{"formula": "α-cristobalite SiO2(101) with a single-silanol surface concentration of 4.9 × 10¹⁴ cm⁻²", "case": "reaction O-Sn(NMe2)2(OH)* + H2O → O-Sn(NMe2)(OH)2* + HNMe2 (co-reactant's ligand exchange; following O-H* + Sn(NMe2)4 → O-Sn(NMe2)3* + HNMe2 and then O-Sn(NMe2)3* + H2O → O-Sn(NMe2)2(OH)* + HNMe2; the grafted Sn is bonded to one O of the surface), simulation cell of area 1.63 nm²", "xc": "transition-state theory on HSE06-D3(BJ)//r2SCAN+rVV10", "remark": "r2SCAN+rVV10 missed its lab check on barriers; the products lie above the transition state", "log_10 k(300 °C) for barrier crossing by the adsorbed reactant (k in s⁻¹)": 8.7, "log_10 k(400 °C) for barrier crossing by the adsorbed reactant (k in s⁻¹)": 9.2}
{"formula": "bare Si(001)-2×1 surface", "case": "reaction SiH2Cl2(g) → SiHCl2* + H* (dissociative adsorption) at neighbouring atoms of two dimers in one row (bare Si and bare Si), surface supercell of 2.36 nm²", "xc": "transition-state theory on r2SCAN+rVV10", "remark": "this method missed its lab check on barriers; the path was followed in a higher electronic state", "base-10 logarithm of the rate constant (s⁻¹) at 800 °C, with the adsorbed state as the initial state": 10.3, "base-10 logarithm of the rate constant (s⁻¹) at 1000 °C, with the adsorbed state as the initial state": 10.5}
{"formula": "NH2/NH-terminated β-Si3N4(0001) (6.0 and 6.0 nm⁻², respectively)", "case": "reaction Al-N-H* + Ti(NMe2)4 → Al-N-Ti(NMe2)3* + HNMe2 (next cycle's ligand exchange; following N-H* + AlMe3 → N-AlMe2* + CH4 and then N-AlMe2* + NH3 → N-AlMe(NH2)* + CH4 and then N-AlMe(NH2)* + NH3 → N-Al(NH2)2* + CH4; the grafted Al is bonded to one N and two NH2 of the surface), simulation cell of area 1.50 nm²", "xc": "transition-state theory on HSE06-D3(BJ)//r2SCAN+rVV10", "remark": "r2SCAN+rVV10 missed its lab check on barriers", "log_10 k(100 °C) for barrier crossing by the adsorbed reactant (k in s⁻¹)": 4.2, "log_10 k(200 °C) for barrier crossing by the adsorbed reactant (k in s⁻¹)": 5.9, "log_10 k(300 °C) for barrier crossing by the adsorbed reactant (k in s⁻¹)": 6.9, "log_10 k(400 °C) for barrier crossing by the adsorbed reactant (k in s⁻¹)": 7.6}